Simulation summary

## BaAl2Te4 (P4/nbm)
HSE results
E_f: -1.1 eV per atom

## CsAgPbF6 (No. 149)
SevenNet-0 (machine-learned potential) results
E_f: -2.0 eV per atom

## Zr2AuGa (No. 65)
HSE results
E_f: -0.5 eV per atom

## Ge3S2Se2Te2 (No. 156)
HSE results
remark: doubtful: it includes the strain energy of another functional's geometry
E_f: 0.0 eV per atom

## Y6PO12 (No. 148)
SevenNet-l3i5 (machine-learned potential) results
E_f: -3.1 eV per atom

## Rb3KPo2 (No. 115)
r²SCAN results
E_f: -1.1 eV per atom

## Ag5Sn (No. 5)
r²SCAN results
E_f: 0.0 eV per atom

## TaW2VP4 (No. 5)
MS-B86bl results
remark: doubtful: it includes the strain energy of another functional's geometry
E_f: -0.6 eV per atom

## LaPtGe3 (No. 107)
GGA-PBEsol results
E_f: -0.8 eV per atom

## Sc2Se3 (P21/m)
vdW-DF2 results
E_f: -1.7 eV per atom

## HfZr2S4Se2 (No. 8)
r2SCAN+D3(BJ) results
E_f: -1.8 eV per atom

## Cs5HBr4 (No. 12)
r2SCAN-L results
E_f: -1.7 eV per atom

## LuGeBi (No. 63)
HSE results
E_f: -0.5 eV per atom

## Sc4In2CN (P-3m1)
HSE results
remark: doubtful: it includes the strain energy of another functional's geometry
E_f: -1.0 eV per atom

## D022-Mn3Ga (I4/mmm)
GGA-PBEsol results
E_f: -0.1 eV per atom

## MgCd4S2Se3 (No. 160)
DFT-LDA results
E_f: -0.7 eV per atom

## AgSnSeF (No. 129)
SevenNet-0 (machine-learned potential) results
E_f: -0.9 eV per atom

## WTiGeSi3 (No. 123)
MS-B86bl results
E_f: -0.3 eV per atom

## Sc2CuAgSn2S6 (No. 8)
HSE results
E_f: -1.1 eV per atom

## YAgCuSi2 (I-4m2)
GGA-PBEsol results
E_f: -0.5 eV per atom

## RbH2SeI (No. 51)
r²SCAN results
E_f: -0.7 eV per atom

## Sc2B3N5 (No. 44)
r2SCAN+SOC results
E_f: -1.2 eV per atom

## CdMg2SeTe2 (No. 21)
SevenNet-l3i5 (machine-learned potential) results
E_f: -0.7 eV per atom

## MgTi2Pd3 (No. 123)
PET-OMat-S (machine-learned potential) results
E_f: -0.6 eV per atom

## Ti3Cu (I4/mmm)
TPSS results
E_f: 0.0 eV per atom

## Zr3RhAl3Ge2 (P-62m)
mBEEF results
E_f: -0.8 eV per atom

## In5P4Sb (R3m)
r²SCAN results
E_f: -0.3 eV per atom

## KCdP (No. 187)
PET-OMat-S (machine-learned potential) results
E_f: -0.3 eV per atom

## InGaSe2 (No. 160)
rVV10 results
E_f: -0.5 eV per atom

## In3Ga2P4Sb (No. 8)
r2SCAN+SOC results
remark: doubtful: it includes the strain energy of another functional's geometry
E_f: -0.4 eV per atom

## SrCdSn2O6 (No. 146)
MACE-MPA-0 (machine-learned potential) results
E_f: -1.9 eV per atom

## Rh3Co (No. 221)
RPA@PBEsol results
remark: doubtful: it includes the strain energy of another functional's geometry
E_f: 0.0 eV per atom